Calculated properties

KGaF4 [P4/mmm] | DFT-PBEsol (remark: doubtful: two programs disagree under PBEsol) | harmonic mean of the directional hole effective masses 4.356 m_e
AlInSiS [Cc] | DFT-r2SCAN (remark: doubtful) | harmonic mean of the directional hole effective masses 0.379 m_e
Li3NbO4 [I-42m] | GAM (remark: doubtful) | harmonic mean of the directional hole effective masses 2.259 m_e
Cs3RbNa2As2 [P3m1] | DFT-PBEsol | harmonic mean of the directional hole effective masses 2.301 m_e | isotropic shear modulus μ (Hill approximation) 7.38 GPa | Hill-averaged Young's modulus 18.40 GPa | elastic stiffness c11 27.48 GPa | elastic stiffness c12 10.40 GPa